IrO2 in Pa-3 was studied in r²SCAN, where its real part of the dielectric constant at a wavelength of 633 nm equals 0.29 and its ε″(633 nm) equals 5.2.
Within r²SCAN, Zr$_3$TiNb$_3$N$_8$ in R-3m, No. 166 is found to have an imaginary part of the interband dielectric function at 0.5 eV of 69, an imaginary part of the interband dielectric function at 0.75 eV of 41, an imaginary part of the interband dielectric function at 1 eV of 27, an imaginary part of the interband dielectric function at 1.25 eV of 16, an imaginary part of the interband dielectric function at 1.5 eV of 13 and an imaginary part of the interband dielectric function at 2 eV of 4.8.
The 57Fe Mössbauer resonance in CeFeRhSi$_2$ in I-4m2, No. 119 was studied in r²SCAN, where its chemical isomer shift of Fe relative to metallic α-iron equals 0.23 mm/s.
SrAgScTe3 in Pnma was studied in r2SCAN+rVV10, where its average partial charge on silver by Bader partitioning equals 0.00 e, its average partial charge on strontium by Bader partitioning equals 1.48 e, its average partial charge on scandium by Bader partitioning equals 1.70 e and its average partial charge on tellurium by Bader partitioning equals -1.06 e.
Ca$_8$Mg$_5$Fe$_2$Si$_{16}$O$_{48}$ in C2, No. 5 was studied in r2SCAN+U, where its m*$_{DOS}$ (electrons) equals 18 m0, its effective conduction band density of states (300 K) equals 2e+21 per cm³, its E(next same-spin CB) − E(lowest CB) equals 0.00 eV, its valence-band density-of-states effective mass equals 10 m0, its effective density of states in the valence band at room temperature equals 8.2e+20 per cm³ and its splitting between the top valence band and the next same-spin band equals 0.01 eV.
Mn$_{11}$Fe(PO$_4$)$_{12}$ in Pm, No. 6 was studied in HSE, where its magnitude of the largest Fe magnetic moment within atomic spheres equals 4.01 Bohr magnetons and its magnitude of the largest Mn magnetic moment within atomic spheres equals 3.29 Bohr magnetons.
Within r2SCAN+U, Tl$_2$NiFeF$_6$ in I4/mmm, No. 139 is found to have a formation energy per atom of -2.25 eV atom⁻¹.
Within r²SCAN, Sc$_2$Cu$_2$Sn in Cmmm, No. 65 is found to have a bare intraband plasma frequency ħω_p of 4.30 eV, a minimum Drude plasma frequency over polarization directions of 3.19 eV, a position of the lowest plasmon resonance of 13.67 eV, a Q$_{LSP}$ (−ε′/ε″) at 633 nm of 0.04, an opaque-surface solar absorptance α$_{sol}$ of 43 % and a visible transmittance T$_{vis}$ at a film thickness of 10 nm of 29 %.
CsNpCl6 in R-3m was studied in r2SCAN+rVV10 shifted to the HSE06 gap, where its E$_{onset}$ (direct absorption, α = 1/μm) equals 2.80 eV, its calculated absorption onset relative to the band gap equals 0.14 eV, its E$_{onset}$ (direct absorption, α = 10/μm) equals 3.70 eV, its optical absorption coefficient for vertical transitions at a wavelength of 589 nm equals 0.00 per μm and its photovoltaic efficiency limit of a 0.5 μm film from direct optical transitions equals 3.4 %.
Within r²SCAN, Ni$_5$InSe in P4/mmm, No. 123 is found to have a reflectivity at 450 nm of 46 %, a reflectivity at 550 nm of 62 %, a reflectivity at 633 nm of 65 % and a reflectivity at 650 nm of 66 %.
Within r2SCAN+rVV10, C$_{10}$H$_2$N$_4$O$_8$Pb$_3$ in C2/c, No. 15 is found to have a G-modulus of 12.7 GPa, a Young's modulus E of 32.5 GPa, a Poisson's ratio ν of 0.28, a ρ$_{calc}$ of 4.43 g/cm³, a hydrostatic bulk modulus of 21.2 GPa and a universal anisotropy factor A$_U$ of 2.8.
Within r²SCAN, Ca2Au3InAl4 in P-4m2 is found to have a V/N of 20.7 Å3/atom.
ordered PbZr$_{0.25}$Ti$_{0.75}$O$_3$ in I4mm, No. 107 was studied in r²SCAN, where its number of electrons in occupied 3d states per Ti atom equals 2.0, its Ti 3d-band center vs. VBM (occupied states) equals -3.47 eV, its number of electrons in occupied 2p states per O atom equals 4.9 and its O 2p-band center vs. VBM (occupied states) equals -2.72 eV.
RuI$_3$Br in P2$_1$/m, No. 11 was studied in r2SCAN+rVV10, where its energy above the hull (EAH) equals 26 meV/atom, its cohesive energy equals 2.67 eV atom⁻¹, its ρ$_{calc}$ equals 5.84 g/cm³ and its DFT+SOC formation energy equals -0.159 eV atom⁻¹.
Ag$_2$Pb$_3$Br$_8$ in C2/m, No. 12 was studied in HSE, where its calculated bandgap energy equals 3.43 eV.
Within HSE, Cs$_4$La$_3$BiS$_8$ in R-3m, No. 166 is found to have a calculated band gap in the presence of spin-orbit coupling of 2.79 eV.